With harmonic transition-state theory on optB88-vdW//rev-vdW-DF2, we obtain for the elementary step Ir(CH2CHCH2)3* → Ir(CH2CHCH2)2* + CH2CHCH2* on Ir(211) at an H precoverage of 5.5 nm⁻² (1.82 nm² cell) (remark: the same calculation in rev-vdW-DF2 missed its lab check on clean surfaces' barriers; any barrier to entering the layer is left out; may be too fast, as any rise to the separated fragments isn't counted) a log10 of the reaction probability per collision from the gas (300 °C, if the layer doesn't block it) of 0.0.

With RPBE on r²SCAN geometries, we obtain for Ti on V's site in VN [P-6m2] (remark: not checked against measurements) a solution energy (against bulk Ti and bulk V) of -0.24 eV.

Calculations on the Mo atom at the coherent Ir/Ru interface with Ir(111) ∥ Ru(0001) (one solute atom per 0.77 nm², matched at 1:1 surface cells, rotated by 0°, Ru strained by 0.5% and 0.5%) with r²SCAN (remark: not checked against measurements; an idealized interface, with no sites tried inside the Ru) yield a segregation energy from a substitutional site in bulk Ir (negative if bound) (most stable site) of 0.18 eV.

With binary-encounter-Bethe (BEB) theory on G0W0 levels//ωB97X-D3(BJ), we obtain for gaseous SbMe2(NEt2) (name: (diethylamido)dimethylantimony) (remark: not checked against measurements) a total electron-impact ionization cross section at 8 eV of 0.0127 Å², a total electron-impact ionization cross section at 10 eV of 0.722 Å², a total electron-impact ionization cross section at 12 eV of 1.83 Å², a total electron-impact ionization cross section at 15 eV of 4.61 Å², a total electron-impact ionization cross section at 20 eV of 10.7 Å² and a total electron-impact ionization cross section at 30 eV of 19.0 Å².

Calculations on the band of the bend of NH bonded to two Si (the highest in wavenumber of 3 such; one mode per cell) at the reacting site after the step N-HfCl3* + NH3 → N-HfCl2(NH2)* + HCl (earlier: HfCl4 binds at N-H and loses Cl as HCl) on β-Si3N4(0001) with 6.0 NH2 and 6.0 NH per nm² (1.5 nm² cell) with r²SCAN+rVV10 (remark: not checked against measurements; the product may have lower forms) yield an infrared intensity (per cell, field normal to the surface) of 0.0 km/mol.

Calculations on Sc on Ti's site in anatase TiO2 [I41/amd] (net spin 1 μB at charge 0 and 0 μB at charge -1) with DD-r²SCAN (remark: the same atoms are lower as another defect; such values missed their lab check) yield an effective phonon energy (charge 0, along the 0/-1 configuration coordinate) of 39 meV, a relaxation energy (charge -1, from the geometry of charge 0) of 1.51 eV, a Huang Rhys factor (charge -1, from the geometry of charge 0) of 32, an effective phonon energy (charge -1, along the 0/-1 configuration coordinate) of 43 meV and an emission width at 0 K (electron capture at charge 0) of 0.63 eV.

With r²SCAN, we obtain for hexagonal osmium [P6_3/mmc, no. 194] (in shear on (0001) along [2-1-10], other stresses relaxed) (remark: past the first instability in r2SCAN) a lowest phonon frequency (over a small supercell's wavevectors without the translations, negative if imaginary, at 10.5% shear strain) of -2.29 THz and a lowest phonon frequency (over a small supercell's wavevectors without the translations, negative if imaginary, at 14% shear strain) of -3.69 THz.

Calculations on an O atom (bonded to 2 Ga and 2 Zn; 3.80 Å from the defect) at an O vacancy with one H 2.5 Å away (charge -1; as H on metal; the missing O was bonded to 2 In, 1 Ga and 1 Zn; the metals nearest to the vacant site are In at 1.8 Å, In at 1.9 Å, Ga at 2.3 Å, Zn at 2.5 Å and Zn at 3.7 Å) in amorphous oxide with a metal composition of In:Ga:Zn = 1:3:2 with LAK on r²SCAN geometries (remark: such values missed their lab check; a learned potential made the glass; metals trap two of the electrons, and in HSE06 such forms are almost never as stable as charge +1; the sign means little, as η is near 1) yield a quadrupole coupling C_Q of ¹⁷O of -2.70 MHz.

With HSE06 ΔSCF on r²SCAN+rVV10 geometries, we obtain for a surface Hf atom (bonded to 5 O, and to N of the adsorbate; 0.9 Å below the adsorbate-free surface's top heavy atom) beside intact adsorbed N2O on clean (001) face of HfO2 in the monoclinic phase (coverage 0.95 per nm²) (remark: its lab check passed, but had no case like this; the surface is metastable, as it has a lower form; less sure for a transition metal in a compound) a core-level Hf 4f7/2 binding-energy shift (relative to the substrate's own line) of 0.33 eV.

With HSE06 on r²SCAN geometries, we obtain for an In atom (bonded to 5 O; to 6 O without the defect; 2.27 Å from the defect) at an O vacancy (charge +2; the missing O was bonded to 2 In and 1 Ga; nearest metals In at 1.9 Å, In at 2.3 Å, Ga at 2.6 Å, Ga at 3.1 Å and In at 3.2 Å) in non-crystalline In-Ga oxide of metal composition In:Ga = 1:1 (remark: such values missed their lab check, which had only other elements; a learned potential made the glass) a quadrupole coupling C_Q of ¹¹⁵In of -307 MHz.

Calculations on the aqueous reaction Si(OH)3-NH2 + HF2⁻ (Si–N scission, SiN_x cluster model) (4 further explicit waters, etchant at 1 mol/L, associative path) with ωB97M-V/SMD//B3LYP-D4 (remark: this method missed its lab check; the change with temperature is unreliable; ωB97M-V's Si-N barriers are far below those from measured etch rates) yield a Gibbs energy barrier at 80 °C (largest rise from the reactants or any minimum reached first) of 34.8 kJ/mol and a log10 of the Eyring rate per bond in s⁻¹ (80 °C, 1 mol/L of etchant) of 7.7.

With rev-vdW-DF2 on r²SCAN+rVV10 geometries, we obtain for an In adatom on monolayer 1H-MoS2 (free-standing, one S vacancy in the upper face) under 6% biaxial tension (remark: the same calculation in r2SCAN+rVV10 missed its lab check) a binding energy (at its deepest site, against the free atom, positive if bound) of 2.93 eV, an energy relative to the free atom (at the transition state for passing through) of 0.44 eV, an energy relative to an adatom on the pristine sheet (at its deepest site) of -0.83 eV and an energy relative to an adatom on the pristine sheet (at the transition state for passing through) of 2.54 eV.

With optB88-vdW//rev-vdW-DF2, we obtain for the reaction Ni(Me-amd)2(g) + 3/5 Si2H6(g) → Ni(s) + 6/5 [CH3][N]1[SiH]2[N]([CH3])[C]12[CH3](g) + 4/5 C2H6(g) + 8/5 CH2NH(g) (Me-amd: N,N'-dimethylacetamidinate) (remark: this method missed its lab check, putting depositions too far uphill) an electronic reaction energy of 0.41 eV, a reaction free energy with each gas at 1 bar (200 °C) of -1.09 eV, a reaction free energy with each gas at 1 bar (300 °C) of -1.40 eV and a reaction free energy with each gas at 1 bar (400 °C) of -1.71 eV.

Calculations on phosphorus incorporated on the selenium sublattice (P(Se)) in 2H-tungsten diselenide (2H polytype, at the measured lattice, charge 0, C3v symmetry) with HSE06 yield a mean distance from P to 3 W neighbours (for the defect's P) of 2.393 Å.

Calculations on the reaction CH3* + H* → CH2* + H2(g) (elimination from an adsorbed fragment; the group's H leaves with the other site's H) at the two atoms of one dimer (Si-CH3 and Si-H) on 3C-SiC(001)-2×1 with the rest of the surface covered by H (1.52 nm² cell) with RPBE//r²SCAN+rVV10 (remark: not checked against measurements; a spin crossing wasn't calculated) yield an activation barrier of 3.35 eV and a reverse barrier (from the adsorbed products) of 0.18 eV.

Calculations on a Si dangling bond (backed by three Si) near the interface of Al2O3 on Si(001) (0.5 Å into the Si from interface 2, the lower (001) face of Si against Al2O3, total charge 0, reaction: among the atoms of Si-Cl + H2O, a step that breaks Si-Cl, Al-O and O-H and forms Si-O, Al-Cl and O-H) with r²SCAN (remark: one path at one site in one model; a more direct path may be much lower; the products have a lower arrangement; only H's modes are counted, with one too many at the saddle; not checked against measurements) yield a zero-point correction to the forward barrier (with hydrogen) of -0.005 eV, a zero-point correction to the forward barrier (with deuterium) of -0.004 eV, a zero-point correction to the reverse barrier (with hydrogen) of 0.014 eV, a zero-point correction to the reverse barrier (with deuterium) of 0.010 eV, a zero-point correction to the reaction energy (with hydrogen) of -0.019 eV and a zero-point correction to the reaction energy (with deuterium) of -0.013 eV.

Calculations on gaseous SnCl4(OH2) (name: aquatetrachlorotin) with G0W0@ωB97X-D3(BJ)//ωB97X-D3(BJ) (remark: not checked against measurements) yield a binding energy of occupied level 2 (counted from the highest, with levels of like energy grouped) of 12.1 eV, a binding energy of occupied level 3 (counted from the highest, with levels of like energy grouped) of 12.3 eV, a binding energy of occupied level 4 (counted from the highest, with levels of like energy grouped) of 12.5 eV, a binding energy of occupied level 5 (counted from the highest, with levels of like energy grouped) of 13.0 eV, a binding energy of occupied level 6 (counted from the highest, with levels of like energy grouped) of 14.1 eV and a binding energy of occupied level 7 (counted from the highest, with levels of like energy grouped) of 14.2 eV.

With PBEsol ΔSCF on r²SCAN geometries, we obtain for indium incorporated on the gallium sublattice adjacent to beryllium incorporated on the gallium sublattice (In(Ga)–Be(Ga)) in monoclinic gallium oxide (charge -1, on the Ga site with 4 O at 1.84 to 1.87 Å and the Ga site with 6 O at 1.94 to 2.07 Å, atom: O with 1 Be at 1.65 Å, 1 Ga at 1.91 Å and 1 In at 2.08 Å, 1.7 Å from the defect) (remark: such values missed their lab check) a core-level O 1s binding-energy shift (relative to the same site in the perfect crystal) of -1.10 eV and a core-level O 1s binding-energy shift (relative to the mean over O's sites in the perfect crystal) of -1.32 eV.

With HISS + one-dimensional multiphonon theory with HSE06 coupling, we obtain for rhenium incorporated on the gallium sublattice (Re(Ga)) in 3C-gallium phosphide (net spin 0 μB at charge 0 and 1 μB at charge -1) (remark: from an extrapolated curve; such values missed their lab check badly, and real capture can be far faster) a direct multiphonon capture cross-section at 300 K (electron capture at charge 0) of 1.2e-16 cm².

With r²SCAN+rVV10//rev-vdW-DF2, we obtain for CH3C(CH2)OH* dissociation to CH3C(CH2)O* + H* at the (111) surface of platinum (remark: not checked against measurements) a reaction energy (each species adsorbed separately) of 0.02 eV.

With LDA, we obtain for a parallel bilayer of GaSe-type AlSe on HfSe2 sliding from AbC AbbA to AbC BccB stacking (sites lettered from the bottom, anions in capitals, strained to a common lattice) (remark: not checked against measurements; the LDA lacks long-range dispersion) an interlayer binding energy (in AbC AbbA stacking) of 11.14 meV/Å².

Calculations on the reactant complex of the gas-phase oxidative addition Ru(cymene) + CH3OH → RuH(cymene)(CH3O) (triplet; cymene: p-cymene) with PBE0-D3(BJ)//ωB97X-D3(BJ) (ωB97X-V for some structures) (remark: not checked against measurements) yield an enthalpy at 298 K relative to the separated reactants of -58.2 kJ/mol.

With HSE06+D3(BJ)//r²SCAN+rVV10, we obtain for zinc cluster (n = 4) on a monolayer MoTe2 support (lowest form found, unreacted with the surface) (remark: the same calculation in r2SCAN+rVV10 missed its lab check) a binding energy per atom against isolated adatoms (positive if bound) of 0.08 eV, a binding energy per atom against free atoms (positive if bound) of 0.55 eV and an energy to split into adsorbed clusters of 2 and 2 atoms of 0.54 eV.

Calculations on gaseous RuClBr2 (name: dibromochlororuthenium) with binary-encounter-Bethe (BEB) theory on Hartree-Fock orbitals with an ωB97M-V threshold (remark: not checked against measurements) yield a total electron-impact ionization cross section at 12 eV of 0.292 Å².